Computed values

Q: What does r2SCAN give for ScZrFeGe2 [C2/m]?
A: The elastic constant C11 is 214 GPa, the elastic constant C12 is 83.1 GPa, the elastic constant C13 is 56.0 GPa, the elastic constant C22 is 208 GPa, the elastic constant C23 is 70.8 GPa and the elastic constant C33 is 239 GPa.

Q: What does r²SCAN+rVV10 give for Ge3AsP2 [C2/m]?
A: The elastic constant C44 is 27.1 GPa, the elastic constant C55 is 20.7 GPa, the elastic constant C66 is 36.1 GPa, the elastic constant C15 is 17.1 GPa, the elastic constant C25 is 9.6 GPa and the elastic constant C35 is 21.9 GPa.

Task: estimate the r2SCAN result for Sr2Ga3Sn [Fmmm].
Answer: elastic constant C11 128 GPa, elastic constant C12 9.7 GPa, elastic constant C13 30.9 GPa, elastic constant C22 78.4 GPa, elastic constant C23 10.4 GPa and elastic constant C33 128 GPa

Q: What does r2SCAN give for Pt7InBi2P2 [I4/mmm]?
A: The elastic constant C11 is 218 GPa, the elastic constant C12 is 145 GPa, the elastic constant C13 is 98.0 GPa, the elastic constant C33 is 237 GPa, the elastic constant C44 is 39.3 GPa and the elastic constant C66 is 98.6 GPa.

Task: estimate the r²SCAN+rVV10 result for C18H30CoN8O10 [P-1].
Answer: elastic constant C11 37.4 GPa, elastic constant C12 13.0 GPa, elastic constant C13 18.1 GPa, elastic constant C22 36.1 GPa, elastic constant C23 14.0 GPa and elastic constant C33 24.0 GPa

Task: estimate the r²SCAN+rVV10 result for C26H28O2S4 [P-1].
Answer: elastic constant C44 5.5 GPa, elastic constant C55 15.4 GPa, elastic constant C66 7.9 GPa, elastic constant C14 -2.9 GPa, elastic constant C15 -9.1 GPa and elastic constant C16 3.1 GPa

Q: What does r2SCAN give for beta-ZnP2?
A: The elastic constant C46 is 5.7 GPa.

Task: estimate the r2SCAN result for Li5Nb6O18 [P1].
Answer: elastic constant C44 66.8 GPa, elastic constant C55 69.9 GPa, elastic constant C66 68.9 GPa, elastic constant C14 -2.6 GPa, elastic constant C15 -11.6 GPa and elastic constant C16 3.9 GPa

Q: What does r2SCAN give for NaGaSiO4 [P63]?
A: The elastic constant C11 is 118 GPa, the elastic constant C12 is 46.4 GPa, the elastic constant C13 is 19.4 GPa, the elastic constant C33 is 90.3 GPa and the elastic constant C44 is 30.8 GPa.

Q: What does r²SCAN+rVV10 give for RuOBr2 [Immm]?
A: The elastic constant C44 is 25.0 GPa, the elastic constant C55 is 11.2 GPa and the elastic constant C66 is 28.0 GPa.

Q: What does r2SCAN give for Ca2Bi2O5 [P-1]?
A: The elastic constant C24 is 12.4 GPa, the elastic constant C25 is 3.4 GPa, the elastic constant C26 is 11.4 GPa, the elastic constant C34 is 8.5 GPa, the elastic constant C35 is 3.5 GPa and the elastic constant C36 is 0.2 GPa.

Task: estimate the r2SCAN result for TiTa3Nb2 [Cmmm].
Answer: elastic constant C44 42.9 GPa, elastic constant C55 44.4 GPa and elastic constant C66 41.3 GPa

Q: What does r2SCAN give for VW6Cr [Cmmm]?
A: The elastic constant C11 is 523 GPa, the elastic constant C12 is 189 GPa, the elastic constant C13 is 189 GPa, the elastic constant C22 is 481 GPa, the elastic constant C23 is 220 GPa and the elastic constant C33 is 483 GPa.

Task: estimate the r²SCAN+rVV10 result for La4Sb2PSe [P2/m].
Answer: elastic constant C46 19.9 GPa

Task: estimate the r2SCAN result for Y2PdPt3In2 [P3m1].
Answer: elastic constant C11 187 GPa, elastic constant C12 120 GPa, elastic constant C13 92.0 GPa, elastic constant C33 170 GPa, elastic constant C44 42.2 GPa and elastic constant C14 -1.0 GPa

Task: estimate the r2SCAN result for MnIrGe [P-62m].
Answer: elastic constant C11 289 GPa, elastic constant C12 176 GPa, elastic constant C13 120 GPa, elastic constant C33 173 GPa and elastic constant C44 75.4 GPa

Task: estimate the r2SCAN result for Zn2TiF8 [C2/m].
Answer: elastic constant C46 2.3 GPa

Q: What does r²SCAN+U give for CaNi(CO3)2 [R-3]?
A: The elastic constant C11 is 221 GPa, the elastic constant C12 is 86.0 GPa, the elastic constant C13 is 72.9 GPa, the elastic constant C33 is 123 GPa, the elastic constant C44 is 44.7 GPa and the elastic constant C14 is 22.5 GPa.

Q: What does r2SCAN give for Na2HPO3 [P21/c]?
A: The elastic constant C44 is 26.0 GPa, the elastic constant C55 is 26.2 GPa, the elastic constant C66 is 18.9 GPa, the elastic constant C15 is 0.5 GPa, the elastic constant C25 is -1.2 GPa and the elastic constant C35 is -2.0 GPa.

Q: What does r²SCAN+rVV10 give for HfTeSe4 [C2/m]?
A: The elastic constant C46 is -9.8 GPa.

Q: What does r²SCAN+rVV10 give for C8H9NO2S [P-1]?
A: The elastic constant C44 is 11.1 GPa, the elastic constant C55 is 9.0 GPa, the elastic constant C66 is 7.5 GPa, the elastic constant C14 is -3.6 GPa, the elastic constant C15 is 8.7 GPa and the elastic constant C16 is 1.5 GPa.

Task: estimate the r2SCAN result for Cr2Ir3Zn [P4/mmm].
Answer: elastic constant C11 437 GPa, elastic constant C12 82.9 GPa, elastic constant C13 193 GPa, elastic constant C33 291 GPa, elastic constant C44 155 GPa and elastic constant C66 104 GPa

Task: estimate the r2SCAN result for Ti2Pd4In3 [C2/m].
Answer: elastic constant C11 142 GPa, elastic constant C12 130 GPa, elastic constant C13 79.4 GPa, elastic constant C22 197 GPa, elastic constant C23 104 GPa and elastic constant C33 184 GPa

Q: What does r²SCAN+rVV10 give for GeNTe [Cm]?
A: The elastic constant C11 is 53.4 GPa, the elastic constant C12 is 12.8 GPa, the elastic constant C13 is 3.3 GPa, the elastic constant C22 is 52.7 GPa, the elastic constant C23 is 5.0 GPa and the elastic constant C33 is 10.1 GPa.